Calculated properties

Formula	Space group	Case	Functional	Remark	Result
SnS$_{2}$	I4$_{1}$/amd, tetragonal	Fe atom occupying a Sn lattice site (Fe$_{\mathrm{Sn}}$), 1 in 8	HSE06 hybrid DFT	doubtful: it includes the strain energy of another functional's geometry	substitution energy E$_{sub}$ 1.1 eV
SrGeV2O8	C2/m	(100) surface, 12.6 Å film	DFT-LDA	doubtful: it includes the strain energy of another functional's geometry	surface energy σ 1.9 J m⁻²